crystal; system; theory; remark; vacancy-mechanism activation energy referenced to Cu self-diffusion, ΔEm − Eb with Eb positive for attraction [eV]
V substituted at the Cu position in non-crystalline Cu₅₀Zr₅₀; sample mean, one value per site; r²SCAN; "this method missed its lab check; a learned potential made the glass; only 1 site gave a value; sites were chosen for an easy hop of the host's atom"; -0.58